First-principles data

FrKI2 (R-3m, #166) / DFT-r2SCAN / CBM effective mass 0.34 m0
Ti4SnTe8 (I-4m2, #119) / DFT-r2SCAN / mean density of states in a window of roughly ±0.4 eV centred on EF 0.546 states/eV per atom / spin polarization P close to the Fermi level 79.13 % / max. atomic spin moment ms 0.865 μ_B
MgHfBi (P4/nmm, #129), (100)-oriented surface, 6.5 Å thick film / vdW-DF3-opt1 / work function Φ 4.1 eV
Hf3BSe3 (P21/m), (010) surface, 8.9 Å film / DFT-r2SCAN / specific surface energy 1.4 J/m²
TlNiGaF6 (P312, #149), (11-20)-oriented surface, 10.4 Å thick film / DFT-HSE06 / specific surface energy 0.4 J/m²
Zr2Ti4MoN7 (C2/m), (100) surface, 9.6 Å film / DFT-PBEsol / specific surface energy 2.2 J/m²
ordered Ga0.5Al0.5Sb (P-4m2, #115), neutral vacant Sb site (next to 4 Ga), 48-atom supercell, referenced to the pure elements / DFT-r2SCAN / defect formation energy 3.4 eV
ordered In0.8Al0.2As (I-4, #82), (100)-oriented surface, 14.2 Å thick film / DFT-r2SCAN / EA 3.7 eV